Calculated properties

TM run on langasite-type Ba3Ga3Si2TaO14 finished: calculated widest gap near the Fermi level = 3.937 eV, calculated gap between filled and empty levels = 3.937 eV
r2SCAN run on monoclinic Nb14AlB13 (C2, no. 5) finished: density of states within about 0.4 eV of the Fermi level = 0.238 states/eV per atom
PBEsol run on D022 TaPd3, Re_Pd (site 2 of 2), with 16.7% rhenium finished: density of states within about 0.4 eV of the Fermi level = 0.808 states/eV per atom
PBEsol run on tetragonal NaLi2AgI4 (I-42m, no. 121), (100) surface plane, d_slab = 16.5 Å finished: calculated smallest direct gap = 2.518 eV
vdW-DF-cx run on monoclinic Sr5N2Se2 (C2/m, no. 12), (110) surface plane, d_slab = 9.2 Å finished: electron affinity = 2.24 eV
PBEsol run on rhombohedral Ta2PtAl3 (R-3m, no. 166) finished: density of states within about 0.4 eV of the Fermi level = 0.477 states/eV per atom
r2SCAN run on hexagonal gadolinium indate (GdInO3) (P63cm, no. 185), Hf_Gd (site 2 of 2), sublattice concentration 1/6 (remark: doubtful) finished: net spin moment of the cell = 35.06 μB, largest spin moment on one atom = 6.935 μB
LAK run on monoclinic Ga3Al3PAs5 (Pm, no. 6), neutral V_Al (site 3 of 3), relative to the pure elements, supercell of 24 atoms (remark: doubtful: it includes the strain energy of another functional's geometry) finished: formation energy = 4.39 eV
EAM (force field) run on hexagonal Pd3Cu (P63/mmc, no. 194) (remark: without LO-TO splitting) finished: highest zone-center phonon frequency = 220 cm-1
PBEsol run on triclinic Si7Ge3Sn4 (P1, no. 1), neutral Sn_Ge (next to 4 Sn), relative to the pure elements, supercell of 28 atoms finished: formation energy = 0.28 eV
LDA run on Cs2NbClI5 (I4mm), neutral I vacancy (site 2 of 2), 36-atom cell finished: density of states within about 0.4 eV of the Fermi level = 0.809 states/eV per atom
rVV10 run on In2SeS (Imm2) finished: calculated band gap = 0.20 eV
r2SCAN+rVV10 run on Mn5FeCo6 (Cmmm), (010) surface, 17.9 Å film finished: work function = 4.50 eV
PBEsol run on trigonal MgBeZnTe3 (P3m1, no. 156) finished: calculated smallest direct gap = 1.827 eV
r2SCAN run on Sc4FeGa (C2/c), (001) surface, 10.6 Å film finished: density of states within about 0.2 eV of the Fermi level = 0.993 states/eV per atom
r2SCAN+SOC run on monoclinic MgCu2SiSe3Te (Cm, no. 8), (010) surface plane, d_slab = 12.2 Å finished: ionization energy = 5.54 eV
PBEsol run on orthorhombic Fe3Ni4Pd (Cmmm, no. 65) finished: energy of mixing from Fe3Pd5 and Fe3Ni5 in the Cmmm structure = 17.88 meV/atom
PBEsol run on Ti2PtNiCu2Al2 (P-4m2), W substituting for Ti, 1 in 8 finished: substitution energy = 1.97 eV
r2SCAN run on hexagonal Nb5Si4 (P63/mcm, no. 193), Ge_Si (8-fold site), sublattice concentration 1/16 finished: lattice constant a = 7.832 Å, lattice constant c = 5.334 Å, mean distance from the doped site to its 8 nearest neighbours = 2.578 Å, change in volume per atom = 0.445 %
r2SCAN+SOC run on LaPdAuAg (R3m), neutral Pd vacancy, 32-atom cell, from the pure elements (remark: doubtful: it includes the strain energy of another functional's geometry) finished: formation energy = 0.83 eV
DD-r2SCANH run on triclinic Mg2CuAs2O8 (P-1, no. 2), neutral V_O (site 1 of 4), 26-site supercell (remark: doubtful) finished: calculated widest gap near the Fermi level = 4.909 eV
rVV10 run on trigonal Ni7Ag2 (P-31m, no. 162), neutral Ni_Ag, 27-atom simulation cell, Ni-rich chemical potentials (remark: doubtful: it includes the strain energy of another functional's geometry) finished: formation energy = -0.04 eV
r2SCAN run on monoclinic Sn2Ge5Si (Pm, no. 6) finished: lattice constant a = 6.837 Å, lattice constant b = 4.133 Å, lattice constant c = 7.164 Å, β of the conventional cell = 90.04 °
rVV10 run on monoclinic AsSe2 (C2/m, no. 12), nanosheet, 5-layer slab finished: ionization energy = 5.19 eV